Computed values

When the gas-phase dissociation MoCl2(NMe2) → MoCl2 + NMe2 is calculated with B2GP-PLYP-D3(BJ)//ωB97X-D3(BJ) (remark: not checked against measurements), the bond dissociation energy at 0 K is 3.56 eV. We ran ωB97M-V//ωB97X-D3(BJ) on gaseous Rh(acac)(NH2)2 (acac: acetylacetonate) (remark: the singlet is spin-contaminated, so the true gap may be twice this) and found that its energy of the singlet relative to the triplet is 21.2 kJ/mol. We ran LAK on r2SCAN geometries on a Ga atom (neighbours O at 1.79, 1.84 and 1.90 Å; nearest metal Ga at 2.66 Å; 2.11 Å from the defect) with the most spin in its sphere at an O vacancy (charge +1; the missing O was bonded to 3 Ga; nearest metals Ga at 1.9 Å, Ga at 2.1 Å, Ga at 2.4 Å, Ga at 2.4 Å and Ga at 3.2 Å) in amorphous Ga-Zn oxide (Ga:Zn = 5:1) (remark: a learned potential made the glass; this form is never the stable one in HSE06) and found that its net s spin on the atom (in its PAW sphere) is 0.058 electrons, its net p spin on the atom (in its PAW sphere) is 0.091 electrons and its net d spin on the atom (in its PAW sphere) is 0.017 electrons. When Na/1H-WSe$_2$ monolayer with one upper-face Se monovacancy (one Na atom, no substrate) is calculated with HSE06+rVV10 on r2SCAN+rVV10 geometries (remark: the same calculation in r2SCAN+rVV10 missed its lab check), the binding energy (at its deepest site, against the free atom, positive if bound) is 2.08 eV, the energy relative to the free atom (at the transition state for passing through) is 4.19 eV, the energy relative to an adatom on the pristine sheet (at its deepest site) is -1.35 eV and the energy relative to an adatom on the pristine sheet (at the transition state for passing through) is 4.92 eV. When an O atom (bonded to 2 In, 1 Ga and 1 Zn at 1.93 to 2.16 Å) (the higher in coupling of 2 such) in amorphous In-Ga-Zn oxide (In:Ga:Zn = 2:1:1) (defect-free, quenched sample 2) is calculated with HSE06 on r2SCAN geometries (remark: such values missed their lab check; a learned potential made the glass; the sign means little, as η is near 1), the quadrupole coupling C_Q of ¹⁷O is -0.96 MHz. When the electron-impact fragmentation of GeOBr$_2$ gas into the cation GeBr$_2$⁺ and the atomic anion O⁻ is calculated with ωB97M-V//ωB97X-D3(BJ) (remark: not checked against measurements; unsure, as CCSD(T) disagrees), the thermochemical threshold energy at 0 K is 11.41 eV. When silicon–carbon bond scission by the HF$_2$⁻ ion in water for SiC or SiCO modeled as the cluster SiF$_3$-CH$_2$SiH$_3$ (extra explicit waters: 3, etchant: 1 M, mechanism: associative) is calculated with ωB97M-V/SMD//B3LYP-D4 (remark: this method missed its lab check), the Gibbs energy of the reactant complex relative to the separated reactants (25 °C) is 25.5 kJ/mol, the Gibbs energy of the first transition state relative to the separated reactants (Si-F forms, 25 °C) is 29.2 kJ/mol, the Gibbs energy of the first intermediate relative to the separated reactants (adduct, 25 °C) is 0.1 kJ/mol, the Gibbs energy of the second transition state relative to the separated reactants (Si-F forms and H transfer, 25 °C) is 24.8 kJ/mol, the Gibbs energy of the second intermediate relative to the separated reactants (adduct, 25 °C) is 18.0 kJ/mol and the Gibbs energy of the third transition state relative to the separated reactants (Si-C breaks and 3 H transfers, 25 °C) is 102.5 kJ/mol. When the reaction Si-H* + Si2H6 → Si-SiH3* + SiH4 on H-terminated Si(100)-(2×1), one H per surface dimer atom (1.18 nm² slab cell, gas phase at 10 Pa) is calculated with transition-state theory on rev-vdW-DF2//r2SCAN+rVV10 (remark: this method missed its lab check on sticking probabilities), the Arrhenius activation energy of the reaction from the adsorbed state (250 °C) is 2.08 eV, the log10 of the rate constant of the reaction from the adsorbed state in s⁻¹ (250 °C) is -7.6, the log10 of the reverse rate constant in s⁻¹ (250 °C) is -9.9 and the log10 of the reaction probability per collision (250 °C) is -20.8.